Computed values

CdZn3Se3Te [Pmm2, No. 25] by r2SCAN-L => formation enthalpy -0.7 eV/atom
ordered InP0.8Sb0.2 [Imm2, No. 44], (100)-plane biaxial strain: -3.6% by MACE-MPA-0 (machine-learned potential) (remark: without LO-TO splitting) => ω_max(Γ) 344 cm^-1
BaAu2SnS4 [I222] by r2SCAN => lowest zone-center optical phonon frequency (negative if imaginary) 39.53 cm^-1
Rh4Pt [I4/m, No. 87], in the Rh4Ni lattice by r2SCAN => lowest zone-center optical phonon frequency (negative if imaginary) 174.0 cm^-1
Zr2VC3 [I4/mmm, No. 139], in the Zr2TiC3 lattice by HISS => calculated E_gap 0.0 eV
MoIrPt [I4mm] by LDA => calculated E_gap 0.0 eV
Hf2GeAs3 [P-4m2, No. 115] by PBEsol => average volume per atom 18 Å^3/atom
Pd2Sn3 [P-3m1], on the lattice of Pd2Ga3 by HISS => lowest zone-center optical phonon frequency (negative if imaginary) 107.0 cm^-1
Pt2ZnCu5 [I4/mmm, No. 139] by PET-OMAD-S (machine-learned potential) (remark: without LO-TO splitting) => ω_max(Γ) 248 cm^-1
Rb2BiSbO4 [C2, No. 5], uniaxially strained by -1.5% along [100] by HSE06 => calculated E_gap 3.0 eV
BaPb2F6 [Immm, No. 71] by N12 => average high-frequency dielectric constant 2.811, directionally averaged long-wavelength refractive index 1.676
Zr4SiC2S [P-6m2] by PET-OMat-S (machine-learned potential) => lowest zone-center optical phonon frequency (negative if imaginary) 87.61 cm^-1
LaAgSn [P63mc, No. 186] by r2SCAN => near-Fermi-level density of states (DOS, window half-width ≈ 0.2 eV) 0.163 states/eV per atom
Au4Sn3 [I4/mmm, No. 139] by HSE06 => calculated E_gap 0.0 eV
BiMoN3 [Cmcm, No. 63] by r2SCAN (remark: doubtful: two programs disagree under PBEsol) => formation enthalpy 0.1 eV/atom
ZnAl2Se3S [Cm] by PBEsol+D3 (remark: doubtful) => directionally averaged hole effective mass (harmonic mean) 0.699 m_0
MgCd2As2 [P-3m1, No. 164] by WC => average volume per atom 22 Å^3/atom
YRu2RhB2 [Cmmm, No. 65] by MVS => near-Fermi-level density of states (DOS, window half-width ≈ 0.2 eV) 0.527 states/eV per atom
HfZrMoRh [P4mm, No. 99], external pressure of 3 GPa by LDA => near-Fermi-level density of states (DOS, window half-width ≈ 0.2 eV) 0.812 states/eV per atom, Fermi-surface average of v_F 3.422 10⁵ m/s
NaScMnCl6 [P312, No. 149] by PBEsol (remark: doubtful) => m_e* 2.41 m_0
Hf4NiZn [Cmmm, No. 65] by AM05 => calculated E_gap 0.0 eV
Fe2CoIr6 [P-31m] by LDA => near-Fermi-level density of states (DOS, window half-width ≈ 0.2 eV) 1.181 states/eV per atom, spin polarisation near the Fermi level -0.34 %, maximum local spin moment 1.978 Bohr magnetons
Si3GeS4Se4 [Imm2, No. 44] by rVV10 (remark: doubtful) => directionally averaged hole effective mass (harmonic mean) 1.059 m_0
Cs5AgBr4 [I4/mmm] by r2SCAN+D4 => calculated E_gap 1.8 eV